Computed values

At the r2SCAN ΔSCF on r2SCAN+rVV10 geometries level, a surface O atom (bonded to Zn and Ga, and to Zr of the adsorbate; 0.5 Å below the adsorbate-free surface's top heavy atom) beside the adsorbed product of the step O-Zr(C5H5)(NMe2)2* + H2O → O-Zr(C5H5)(NMe2)(OH)* + HNMe2 (earlier: ZrCp(NMe2)3 binds at O-H and loses NMe2 as HNMe2) on a-InGaZnO4 with OH coverage of 6.9 nm⁻² (coverage 0.86 per nm²) (remark: its lab check passed, but had no case like this; one small patch, and a learned potential made the glass; the surface is metastable, as it has a lower form; the product may have lower forms) shows an E_B(O 1s) (adsorbate-free surface E_vac = 0, calibrated to one experimental line) of 534.54 eV, an O 1s chemical shift referenced to the substrate's own O 1s line of -0.01 eV, an O 1s XPS shift due to initial-state effects, measured from the substrate's own peak of -0.29 eV and a final-state contribution to the O 1s core-level shift relative to the substrate peak of 0.28 eV.

At the HSE06 ΔSCF on r2SCAN+rVV10 geometries level, a surface O atom (bonded to 2 Al, and to Si of the adsorbate; 0.3 Å above the adsorbate-free surface's top heavy atom) beside reacted SiMe3Cl (split into C3H9Si (on O) and Cl (on Al)) on bare α-Al2O3(1-102) (coverage 0.82 per nm²) (remark: its lab check passed, but had no case like this; other products may be lower) shows an E_B(O 1s) (adsorbate-free surface E_vac = 0, calibrated to one experimental line) of 537.05 eV and an O 1s chemical shift referenced to the substrate's own O 1s line of 1.14 eV.

At the RPBE ΔSCF on r2SCAN+rVV10 geometries level, an O atom (in C4H10O3P; bonded to H and P; donating an H bond to O) of reacted BuPO3H2 (split into C4H10O3P (on Mo) and H (on O)) on Mo(110) with one threefold-site O atom per two top-layer Mo atoms (2×1 periodicity) (coverage 0.55 per nm²) (remark: its lab check passed, but had no case like this; other products may be lower) shows an O 1s core-level binding energy (CLBE, Fermi-level reference, aligned to one measured peak) of 533.34 eV.

According to r2SCAN ΔSCF on r2SCAN+rVV10 geometries, a surface O atom (bonded to H and 3 La, and to Zr of the adsorbate; donating an H bond to N; 0.1 Å below the adsorbate-free surface's top heavy atom) beside the adsorbed product of the step O-H* + Zr(NMe2)4 → O-Zr(NMe2)3* + HNMe2 on hydroxylated hexagonal La2O3(0001), with 10.0 OH per nm² (coverage 0.83 per nm²) (remark: its lab check passed, but had no case like this; one of several forms of this termination; the surface is metastable, as it has a lower form; the product may have lower forms; a little less sure, as it converged slowly) has an E_B(O 1s) (adsorbate-free surface E_vac = 0, calibrated to one experimental line) of 534.15 eV.

According to PBEsol ΔSCF on r2SCAN geometries, an O atom (bonded to 2 Al at 1.70 to 1.74 Å with an angle of 126°; 4.0 Å into the amorphous Al2O3 from the electrode's outer plane) in a stack of amorphous Al2O3 capacitor with TaN(001) electrodes (remark: atoms' shifts narrowly missed their lab check; one small model of the interface; the stack has a lower, rebuilt form; the oxide's binding energies are probably too high) has an O 1s XPS peak position in binding energy (E_F = 0, calibrated to one measured peak) of 531.71 eV.

At the r2SCAN ΔSCF on r2SCAN+rVV10 geometries level, a surface O atom (bonded to 2 Hf, and to Hf of the adsorbate; 0.1 Å below the adsorbate-free surface's top heavy atom; O-Hf 2.05 to 2.15 Å, O-adsorbate Hf 2.03 Å; one of 2 alike) beside the adsorbed product of the step O-H* + O-Hf(NMe2)3* → (O)2Hf(NMe2)2* + HNMe2 (earlier: Hf(NMe2)4 binds at O-H and loses NMe2 as HNMe2) on hydroxylated monoclinic HfO2(001), with 7.6 bridging OH per nm² (coverage 0.95 per nm²) (remark: its lab check passed, but had no case like this; the product may have lower forms) shows an E_B(O 1s) (adsorbate-free surface E_vac = 0, calibrated to one experimental line) of 535.05 eV, an O 1s chemical shift referenced to the substrate's own O 1s line of -0.25 eV, an O 1s XPS shift due to initial-state effects, measured from the substrate's own peak of -0.33 eV and a final-state contribution to the O 1s core-level shift relative to the substrate peak of 0.08 eV.

According to PBEsol ΔSCF on r2SCAN+rVV10 geometries, a surface O atom (bonded to H and Si, and to La of the adsorbate; donating an H bond to O; 0.1 Å above the adsorbate-free surface's top heavy atom) beside intact adsorbed La(iPrCp)3 on (101) face of alpha-cristobalite SiO2 carrying 4.9 hydroxyls per square nanometre as single silanols (coverage 0.61 per nm²) (remark: its lab check passed, but had no case like this) has an E_B(O 1s) (adsorbate-free surface E_vac = 0, calibrated to one experimental line) of 538.56 eV and an O 1s chemical shift referenced to the substrate's own O 1s line of 0.62 eV.

According to LAK ΔSCF on r2SCAN geometries, an O atom (bonded to 3 Hf at 1.99 to 2.31 Å; 2.7 Å from the defect's centre; 4.0 Å into the amorphous HfO2 from the electrode's outer plane) at interstitial O (1.9 Å into the amorphous HfO2 from the electrode's outer plane) in a stack of amorphous HfO2 capacitor with TiN(001) electrodes (remark: atoms' shifts narrowly missed their lab check; one small model of the interface; the stack has a lower, rebuilt form; includes a wider rearrangement of the stack; atoms move off their sites; the oxide's binding energies are probably too high) has an O 1s XPS peak position in binding energy (E_F = 0, calibrated to one measured peak) of 530.73 eV.

At the r2SCAN ΔSCF on r2SCAN+rVV10 geometries level, an O atom (bonded to C and Si) of intact adsorbed Si(OEt)4 on bare W(110) slab (coverage 0.88 per nm²) (remark: its lab check passed, but had no case like this; partly dissociated, with a bond stretched by over 18%; at best metastable, as a reacted form is lower; the hole is probably overscreened in this small cell) shows an O 1s core-level binding energy (CLBE, Fermi-level reference, aligned to one measured peak) of 532.28 eV.

At the LAK ΔSCF on r2SCAN geometries level, an O atom (bonded to 3 Hf at 1.99 to 2.04 Å; 2.5 Å from the defect's centre; 4.7 Å into the amorphous HfO2 from the electrode's outer plane) at an O vacancy (3.8 Å into the amorphous HfO2 from the electrode's outer plane) in a stack of amorphous HfO2 between Ti3AlC(001) electrodes (remark: atoms' shifts narrowly missed their lab check; one small model of the interface; the stack's own moments are left out; the oxide's binding energies are probably too high) shows an O 1s XPS peak position in binding energy (E_F = 0, calibrated to one measured peak) of 531.13 eV.

According to r2SCAN ΔSCF on r2SCAN+rVV10 geometries, an O atom (bonded to H and O, and to Ti of the surface; donating an H bond to O) of intact adsorbed H2O2 on clean anatase TiO2(101) (coverage 0.86 per nm²) (remark: less sure, as electrons probably drifted into a level that the hole pulls down) has an E_B(O 1s) (adsorbate-free surface E_vac = 0, calibrated to one experimental line) of 539.88 eV, an O 1s chemical shift referenced to the substrate's own O 1s line of 4.30 eV and a final-state contribution to the O 1s core-level shift relative to the substrate peak of 2.01 eV.

According to HSE06 ΔSCF on r2SCAN+rVV10 geometries, an O atom (bonded to H and C, and to In of the surface; donating an H bond to O) of intact adsorbed MeOH on bare (111) slab of bixbyite-phase In2O3 (coverage 0.56 per nm²) has an E_B(O 1s) (adsorbate-free surface E_vac = 0, calibrated to one experimental line) of 538.27 eV and an O 1s chemical shift referenced to the substrate's own O 1s line of 3.37 eV.

According to PBEsol ΔSCF on r2SCAN+rVV10 geometries, a surface O atom (bonded to H and Zn; accepting an H bond from O; 0.6 Å above the adsorbate-free surface's top heavy atom) beside reacted B2H6 (rearranged) on hydroxylated wurtzite ZnO(0001), with 5.6 bridging OH per nm² (coverage 0.92 per nm²) (remark: its lab check passed, but had no case like this; the slab has an unscreened polarization field; the slab's own field lowers the top's lines by roughly 0.2 eV against the substrate's; other products may be lower) has an E_B(O 1s) (adsorbate-free surface E_vac = 0, calibrated to one experimental line) of 534.45 eV and an O 1s chemical shift referenced to the substrate's own O 1s line of 0.92 eV.

According to r2SCAN ΔSCF on r2SCAN+rVV10 geometries, a surface O atom (bonded to H and Si, and to Ga of the adsorbate; donating an H bond to N; 0.9 Å below the adsorbate-free surface's top heavy atom) beside intact adsorbed GaMe3 on non-crystalline Si2N2O with 1.7 NH2, 3.4 OH and 3.4 NH terminations per nm² (coverage 0.85 per nm²) (remark: its lab check passed, but had no case like this; one small patch, and a learned potential made the glass; the surface is metastable, as it has a lower form) has an E_B(O 1s) (adsorbate-free surface E_vac = 0, calibrated to one experimental line) of 537.38 eV, an O 1s chemical shift referenced to the substrate's own O 1s line of 1.03 eV, an O 1s XPS shift due to initial-state effects, measured from the substrate's own peak of 0.68 eV and a final-state contribution to the O 1s core-level shift relative to the substrate peak of 0.35 eV.

At the PBEsol ΔSCF on r2SCAN+rVV10 geometries level, an O atom (bonded to W, and to Ir of the surface) of intact adsorbed WOCl4 on bare Ir(111) slab (coverage 0.98 per nm²) (remark: its lab check passed, but had no case like this; partly dissociated, with a bond stretched by over 18%; at best metastable, as a reacted form is lower) shows an O 1s core-level binding energy (CLBE, Fermi-level reference, aligned to one measured peak) of 530.47 eV.

At the r2SCAN ΔSCF level, an added O atom (bonded to 4 Pt at 2.00 to 2.07 Å; 2.9 Å into the electrode from the electrode's outer plane) at interstitial O (2.9 Å into the electrode from the electrode's outer plane) in a stack of HfO2 (amorphous) between the (111) faces of two platinum electrodes (remark: atoms' shifts narrowly missed their lab check; one small model of the interface; the stack has a lower, rebuilt form; includes a wider rearrangement of the stack) shows an O 1s XPS peak position in binding energy (E_F = 0, calibrated to one measured peak) of 530.96 eV.

At the r2SCAN ΔSCF on r2SCAN+rVV10 geometries level, a surface O atom (bonded to 2 Zr, and to C of the adsorbate; level with the adsorbate-free surface's top heavy atom) beside intact adsorbed acetone on bare, unpassivated (-111) surface of the monoclinic polymorph of ZrO2 (coverage 0.75 per nm²) (remark: its lab check passed, but had no case like this; a bond of the surface opens) shows an E_B(O 1s) (adsorbate-free surface E_vac = 0, calibrated to one experimental line) of 536.26 eV, an O 1s chemical shift referenced to the substrate's own O 1s line of 1.11 eV, an O 1s XPS shift due to initial-state effects, measured from the substrate's own peak of 0.60 eV and a final-state contribution to the O 1s core-level shift relative to the substrate peak of 0.51 eV.

According to HSE06 ΔSCF on r2SCAN+rVV10 geometries, an O atom (in HO2; bonded to O, and to C of the surface) of reacted O2 (turned into HO2 (with H from the slab, on C)) on H/4H-SiC(000-1) (1 ML, atop C) (coverage 1.02 per nm²) (remark: other products may be lower; less sure, as electrons probably drifted into a level that the hole pulls down) has an E_B(O 1s) (adsorbate-free surface E_vac = 0, calibrated to one experimental line) of 536.82 eV.

At the r2SCAN ΔSCF on r2SCAN+rVV10 geometries level, an O atom (in CO; bonded to C; accepting an H bond from N) of reacted CO (turned into CH2NO (with NH2 from the slab, on Ga)) on NH2/H-terminated GaN(10-10) (one NH2 on each top-layer Ga, one H on each top-layer N) (coverage 1.01 per nm²) (remark: its lab check passed, but had no case like this; other products may be lower) shows an E_B(O 1s) (adsorbate-free surface E_vac = 0, calibrated to one experimental line) of 535.37 eV.

At the RPBE ΔSCF on r2SCAN+rVV10 geometries level, an O atom (in CO; bonded to C, and to 2 Ta of the surface) of reacted W(CO)6 (split into C5O5W (on Ta) and CO (on Ta)) on bare Ta(110) (coverage 0.81 per nm²) (remark: its lab check passed, but had no case like this; other products may be lower) shows an O 1s core-level binding energy (CLBE, Fermi-level reference, aligned to one measured peak) of 531.71 eV.

At the r2SCAN ΔSCF on r2SCAN+rVV10 geometries level, an O atom (in C13H17HfO; bonded to C and Hf) of reacted Hf(MeCp)2Me(OMe) (split into C13H17HfO (on O) and CH3 (on Cu)) on Cu2O(111) (clean surface) (coverage 0.81 per nm²) (remark: its lab check passed, but had no case like this; another termination may be more stable; the surface is metastable, as it has a lower form; includes a rearrangement of the slab; other products may be lower; less sure, as electrons probably drifted into a level that the hole pulls down) shows an E_B(O 1s) (adsorbate-free surface E_vac = 0, calibrated to one experimental line) of 536.38 eV, an O 1s chemical shift referenced to the substrate's own O 1s line of 0.65 eV and a final-state contribution to the O 1s core-level shift relative to the substrate peak of 1.24 eV.

At the PBEsol ΔSCF on r2SCAN+rVV10 geometries level, an O atom (bonded to C and Ti, and to Si of the surface; one of 2 alike) of intact adsorbed Ti(OiPr)4 on clean NiSi(010) slab (Miller indices referred to the Pnma cell with b shortest) (coverage 0.44 per nm²) (remark: its lab check passed, but had no case like this; the thin slab distorts; the surface is metastable, as it has a lower form; partly dissociated, with a bond stretched by over 18%) shows an O 1s core-level binding energy (CLBE, Fermi-level reference, aligned to one measured peak) of 532.32 eV.

According to r2SCAN ΔSCF on r2SCAN+rVV10 geometries, an O atom (bonded to C; O-C 1.14 Å; one of 2 alike) of intact adsorbed Co2(CO)8 on bare Cu(111) (coverage 1.14 per nm²) (remark: its lab check passed, but had no case like this; at best metastable, as a reacted form is lower; a charge-transfer final state, so the main line may lie higher) has an O 1s core-level binding energy (CLBE, Fermi-level reference, aligned to one measured peak) of 533.37 eV.

At the PBEsol ΔSCF on r2SCAN+rVV10 geometries level, a surface O atom (bonded to 2 H and Al; donating an H bond to Cl, donating an H bond to O; level with the adsorbate-free surface's top heavy atom) beside reacted HCl (split into Cl (with no bond to the surface) and H (on O)) on AlN(0001) with H2O adsorbed on a quarter of the first-layer Al atoms and OH on all the others (coverage 1.00 per nm²) (remark: its lab check passed, but had no case like this; the slab has an unscreened polarization field; the surface is metastable, as it has a lower form; the slab's own field lowers the top's lines by roughly 0.55 eV against the substrate's; other products may be lower) shows an E_B(O 1s) (adsorbate-free surface E_vac = 0, calibrated to one experimental line) of 537.67 eV.

According to PBEsol ΔSCF on r2SCAN+rVV10 geometries, an O atom (bonded to C; O-C 1.17 Å; one of 2 alike) of intact adsorbed Mo(CO)6 on bare Pd(111) (coverage 0.95 per nm²) (remark: its lab check passed, but had no case like this; at best metastable, as a reacted form is lower) has an O 1s core-level binding energy (CLBE, Fermi-level reference, aligned to one measured peak) of 531.36 eV.

At the r2SCAN ΔSCF on r2SCAN+rVV10 geometries level, an O atom (bonded to Si and Ge of the surface) of reacted RuO4 (split into O2Ru (on Ge and Si), O (on Ge and Si) and O (on Si)) on Si0.5Ge0.5(100)-(2×1), with one Cl on each dimer atom (coverage 0.82 per nm²) (remark: its lab check passed, but had no case like this; one random arrangement of the alloy; other products may be lower) shows an E_B(O 1s) (adsorbate-free surface E_vac = 0, calibrated to one experimental line) of 536.58 eV.

According to LAK ΔSCF on r2SCAN geometries, an O atom (bonded to 2 Hf at 2.01 to 2.18 Å and 1 Ta at 2.03 Å; 2.2 Å from the defect's centre; 2.1 Å into the amorphous HfO2 from the electrode's outer plane) at interstitial H (1.8 Å into the amorphous HfO2 from the electrode's outer plane) in a stack of TaN(001)/a-HfO2/TaN(001) (+4.8 O/nm²) (remark: atoms' shifts narrowly missed their lab check; one small model of the interface; the stack has a lower, rebuilt form; the oxide's binding energies are probably too high) has an O 1s XPS peak position in binding energy (E_F = 0, calibrated to one measured peak) of 530.28 eV.

At the r2SCAN ΔSCF on r2SCAN+rVV10 geometries level, an O atom (bonded to 2 Si of the surface; one of 2 alike) of reacted RuO4 (split into HORu (with H from the slab, on C) and 3 × O (on Si)) on CH3-terminated Si(111) (one CH3 per surface Si atom) (coverage 0.87 per nm²) (remark: its lab check passed, but had no case like this; other products may be lower) shows an E_B(O 1s) (adsorbate-free surface E_vac = 0, calibrated to one experimental line) of 534.96 eV.

According to r2SCAN ΔSCF on r2SCAN+rVV10 geometries, a surface O atom (bonded to H and Ge, and to Ga of the adsorbate; 0.1 Å below the adsorbate-free surface's top heavy atom) beside the adsorbed product of the step O-H* + GaMe3 → O-GaMe2* + CH4 on OH- and H-passivated Ge(100)-2×1 (one of each per dimer, OH lining one side of the row and H the other) (coverage 0.78 per nm²) (remark: its lab check passed, but had no case like this; the product may have lower forms) has an E_B(O 1s) (adsorbate-free surface E_vac = 0, calibrated to one experimental line) of 536.91 eV.

At the PBEsol ΔSCF on r2SCAN+rVV10 geometries level, an O atom (bonded to O, and to Ti of the surface; one of 2 alike) of intact adsorbed O2 on TiN(111) slab capped by a complete layer of NH in place of the next N plane (coverage 1.08 per nm²) (remark: its lab check passed, but had no case like this; an idealized termination; a bond of the surface opens) shows an O 1s core-level binding energy (CLBE, Fermi-level reference, aligned to one measured peak) of 531.13 eV.